- Ag5Te2Se (C2/c): r²SCAN separation of the closest pair of atoms 2.558 angstrom
- Ag2In2SiS6 (Cc), neutral S vacancy (site 1 of 6), 44-atom cell: HLE16 computed largest energy gap near the Fermi level 2.178 eV, computed occupied-unoccupied gap 2.178 eV [experiment: undoped Ag2In2SiS6 (monoclinic, Cc): band gap 2.0 eV]
- LaCoPdP2(1 1 0) surface (P4/nmm), slab thickness = 4.1 Å: HSE06 ionization energy 3.50 eV
- AuBi(10-10) surface (P6_3/mmc), slab thickness = 15.9 Å: r²SCAN surface energy σ 0.47 J m-2
- SrPdTe(11-20) surface (P-6m2), slab thickness = 6.9 Å: sX-LDA computed VBM–CBM gap 0.91 eV
- Co2NiAg (P4mm): MACE-MPA-0 (machine-learned potential) arithmetic mean of the Voigt and Reuss shear moduli 66.31 GPa, modulus of elasticity (Hill average) 173.4 GPa, second-order elastic constant C11 287.4 GPa, second-order elastic constant C12 60.94 GPa, second-order elastic constant C13 122.4 GPa, second-order elastic constant C33 177.4 GPa
- AgCuSn(1 0 0) surface (I4/mmm), slab thickness = 6.2 Å: BEEF-vdW vacuum work function 4.50 eV
- Cd7HgS7Se (Cm), neutral Cd vacancy (site 2 of 5), 32-atom cell: r²SCAN (remark: doubtful: the moment doesn't fit the electron count, so bands are partly filled on this k-mesh) total spin magnetic moment of the cell 1.452 μ_B, largest local magnetic moment (spin contribution) 0.300 μ_B